At the r2SCAN+rVV10 level, the band of the Si-O stretch of OH bonded to Si (one mode per cell) at the reacting site after the step O-H* + Ru(EtCp)(dmpd) → O-Ru(EtCp)* + Hdmpd (dmpd = 2,4-dimethylpentadienyl) on Q³ α-cristobalite SiO₂(101) surface (4.9 SiOH nm⁻²) (1.6 nm² cell) (remark: not checked against measurements; the product may have lower forms) shows an infrared intensity per cell for polarization perpendicular to the surface of 55 km/mol.